HSE06 gives NbReO6 in #11 a calculated E_gap of 1.71 eV.

HSE06 gives Tl3SbTe3 in R3m a calculated E_gap of 0.84 eV.

GW (G0W0 from r²SCAN) gives Al3SbSe4 in #12 (start: r²SCAN) a calculated E_gap of 2.55 eV.

HSE06+D3 predicts that kieserite (MgSO4·H2O) has a calculated E_gap of 7.84 eV.

HSE06 gives LiBaFeSe3 in #12 a calculated E_gap of 2.08 eV.

HSEsol gives Cs2ZrO3 in #63 a calculated E_gap of 5.39 eV.

r2SCAN predicts that K2CS3 in #15 has a calculated E_gap of 1.77 eV.

r2SCAN predicts that BaPtHg in #62 has a calculated E_gap of 0.00 eV.